Computed values

| compound | space group | system | method | strain energy per atom [meV atom⁻¹] | σ$_{uniaxial}$ (tensile > 0) [GPa] |
|---|---|---|---|---|---|
| hexagonal HfSSe | P6$_{3}$mc | under uniaxial strain of +1.5% in the [1$\bar{1}$00] direction | rev-vdW-DF2 | 1.908 | 1.791 |